Computed values

crystal & symmetry & system & method & remark & result \\
\hline
vanadium disilicide (VSi$_{2}$) & P6$_{2}$22, hexagonal & Si-rich by 0.2 at.% & PBEsol + transition-state theory with r²SCAN vibrations & the same calculation in r2SCAN missed its lab check on diffusion in compounds; leaves out a mechanism that could be faster; a lower path may exist & Arrhenius activation energy of the basal-plane mass-transport diffusion coefficient of V (not the tracer coefficient) at 300 °C 4.55 eV; log10 of the mass-transport (not tracer) diffusion coefficient of V in cm²/s at 100 °C in the basal plane -65.2; log10 of the mass-transport (not tracer) diffusion coefficient of V in cm²/s at 300 °C in the basal plane -43.7; log10 of the mass-transport (not tracer) diffusion coefficient of V in cm²/s at 400 °C in the basal plane -37.7 \\
vanadium trialuminide (Al$_{3}$V) & I4/mmm, tetragonal & TiAl3-type (D0_22), 0.2 at.% Al-rich & r²SCAN + transition-state theory with r²SCAN vibrations & this method missed its lab check on diffusion in compounds; uses lower magnetic states in which it wasn't relaxed; a lower path may exist & Arrhenius activation energy of the basal-plane mass-transport diffusion coefficient of V (not the tracer coefficient) at 300 °C 3.77 eV; log10 of the mass-transport (not tracer) diffusion coefficient of V in cm²/s at 100 °C in the basal plane -52.7; log10 of the mass-transport (not tracer) diffusion coefficient of V in cm²/s at 300 °C in the basal plane -34.9; log10 of the mass-transport (not tracer) diffusion coefficient of V in cm²/s at 400 °C in the basal plane -30.0; frequency factor D$_{0}$ for net vanadium transport perpendicular to the c axis (not tracer diffusion) 0.02 cm²/s; activation volume for net-transport (non-tracer) diffusion of V in the basal plane 0.47 atomic volumes \\